First-principles data

With DFT (r2SCAN), we obtain for EuRuB4 [Pbam, no. 55] an elastic constant (C11) of 458 GPa, an elastic constant (C12) of 70.5 GPa, an elastic constant (C13) of 101 GPa, an elastic constant (C22) of 455 GPa, an elastic constant (C23) of 102 GPa and an elastic constant (C33) of 393 GPa.
Calculations on DyPd2Si [Pnma, no. 62] with DFT (r2SCAN) yield an elastic constant (C44) of 44.8 GPa, an elastic constant (C55) of 65.1 GPa and an elastic constant (C66) of 52.8 GPa.
With DFT (r2SCAN), we obtain for VPt2Au [P4/mmm, no. 123] an elastic constant (C11) of 355 GPa, an elastic constant (C12) of 116 GPa, an elastic constant (C13) of 146 GPa, an elastic constant (C33) of 254 GPa, an elastic constant (C44) of 54.6 GPa and an elastic constant (C66) of 43.7 GPa.
Calculations on TlFe2S2 [Cmcm] with DFT (r2SCAN) yield an elastic constant (C44) of 16.2 GPa, an elastic constant (C55) of 23.2 GPa and an elastic constant (C66) of 17.2 GPa.